DFT results

Compound, Space group, System, Functional, Result
Ni1 Pd1 Si1, P31m, "Fe incorporated on the Ni sublattice, substitution level 1/9", PBE, density of states within about 0.4 eV of the Fermi level 0.359 states/eV per atom; spin polarisation near the Fermi level -20.03 %; net spin moment of the cell 1.701 μB; largest spin moment on one atom 1.503 μB
Pb8SnSiGe2, I4/mmm, -, PBE, density 8.407 g/cm³; mean distance to the nearest neighbour 3.101 Å; lattice constant a 7.357 Å; lattice constant c 14.23 Å; mean distance from Si to its 8 nearest neighbours 3.075 Å; mean distance from Sn to its 8 nearest neighbours 3.237 Å